We ran DFT-PBEsol on monoclinic Pb2Sn2Au2Sr3 (space group Cm) and found that its bulk modulus B_0 is 46 GPa.